Computed values

Calculations on orthorhombic Ti2O3 (Fddd, #70) with r²SCAN+U yield a total magnetic moment per atom of 0.0 Bohr magnetons per atom.

Calculations on tetragonal Mn4Tl3As4 (I4/mmm, #139) with r²SCAN yield a total magnetic moment per atom of 0.0 Bohr magnetons per atom.

With HSE06, we obtain for monoclinic Li2MnSiO4(O2) (P2_1/m, #11) a total magnetic moment per atom of 0.0 Bohr magnetons per atom.

Calculations on cubic KFe4Sb12 (Im-3, #204) with r²SCAN yield a total magnetic moment per atom of 0.0 Bohr magnetons per atom.

With r²SCAN, we obtain for KSeO2F (Pnma) a total magnetic moment per atom of 0.0 Bohr magnetons per atom.

Calculations on orthorhombic PdGaS3 (Pnma, #62) with r²SCAN+rVV10 yield a total magnetic moment per atom of 0.0 Bohr magnetons per atom.

With r²SCAN, we obtain for rhombohedral InGa2Ge3 (R3m, #160) a total magnetic moment per atom of 0.0 Bohr magnetons per atom.

Calculations on orthorhombic OsB2 (Pmmn, #59) with r²SCAN yield a total magnetic moment per atom of 0.0 Bohr magnetons per atom.